Computed values

MACE-MPA-0+D3(BJ) (machine-learned potential) gives AlInO6W in P-31c (+2.4% isotropic strain within the (11-20) plane) an E_strain of 10.69 meV atom⁻¹ and an average of the two in-plane principal stresses (tension taken as positive) of 6.162 GPa.

MACE-MPA-0 (machine-learned potential) gives γ-H2Mg in Pbcn ([010] axis strained uniaxially by -0.8%) an E_strain of 0.144 meV atom⁻¹ and a uniaxial stress (tension positive) of -0.578 GPa.

WC gives FHOSr in P6_3mc (under +3% shear between [1-100] and [11-20]) an E_strain of 0.459 meV atom⁻¹ and a shear stress τ of 0.368 GPa.

PET-MAD-S 1.6 (machine-learned potential) gives Cu3NiRu in Imm2 (under +3.38% shear between [010] and [100]) an E_strain of 4.776 meV atom⁻¹ and a shear stress τ of 3.900 GPa.

rVV10 gives C18H16N2O4 in P-1 (-1% biaxial strain in the (100) plane) an E_strain of 0.097 meV atom⁻¹ and an average of the two in-plane principal stresses (tension taken as positive) of -0.165 GPa.

MACE-MPA-0 (machine-learned potential) predicts that BiO2SbSe in Cmmm (-1.5% isotropic strain within the (001) plane) has an E_strain of 4.149 meV atom⁻¹ and an average of the two in-plane principal stresses (tension taken as positive) of -2.488 GPa.

PET-OMAD-S (machine-learned potential) predicts that a free-standing 2D crystal of ReS3SeW (-1% uniaxial strain along the shortest lattice vector) has an E_strain of 0.978 meV atom⁻¹ and a 2D uniaxial stress σ (positive in tension) of -1.054 N/m.

SOGGA gives CoTa in Pm-3m (-2% isotropic strain within the (001) plane) (remark: not the ground state; doubtful) an E_strain of -0.307 meV atom⁻¹.

HSE gives Mn3Sn2 in Pnma (-1.5% isotropic strain within the (001) plane) (remark: doubtful) an E_strain of 3.512 meV atom⁻¹ and an average of the two in-plane principal stresses (tension taken as positive) of -1.778 GPa.

PET-MAD-S 1.6 (machine-learned potential) gives Pd5Cu4 in I4/mmm (+2% biaxial strain in the (100) plane) an E_strain of 7.313 meV atom⁻¹ and an average of the two in-plane principal stresses (tension taken as positive) of 4.294 GPa.

PET-OMat-S+D3(BJ) (machine-learned potential) predicts that Hf3PtS2Se6 in P2/m (-1% uniaxial strain along [010]) has an E_strain of 0.881 meV atom⁻¹ and a uniaxial stress (tension positive) of -1.212 GPa.

HSE06+D3(BJ) gives S5TaTeZr2 in Cm (-0.5% isotropic strain within the (001) plane) an E_strain of 0.518 meV atom⁻¹ and an average of the two in-plane principal stresses (tension taken as positive) of -0.709 GPa.

PET-OMAD-S (machine-learned potential) gives SrAgAl3Ga3 in P4mm (-0.5% biaxial strain in the (100) plane) an E_strain of 0.315 meV atom⁻¹ and an average of the two in-plane principal stresses (tension taken as positive) of -0.560 GPa.

PET-OMat-S (machine-learned potential) predicts that AuHf2Ni2 in P4/mbm (-1% isotropic strain within the (100) plane) has an E_strain of 2.387 meV atom⁻¹ and an average of the two in-plane principal stresses (tension taken as positive) of -2.413 GPa.

GFN1-xTB (tight binding) predicts that AlGaIn2N4 in Amm2 (under uniaxial strain of +1% in the [100] direction, other dimensions fixed) has an E_strain of 0.688 meV atom⁻¹ and a uniaxial stress (tension positive) of 1.486 GPa.

GGA-PBEsol predicts that CoNiP in P4/nmm (-1.5% isotropic strain within the (100) plane) has an E_strain of 5.691 meV atom⁻¹ and an average of the two in-plane principal stresses (tension taken as positive) of -5.859 GPa.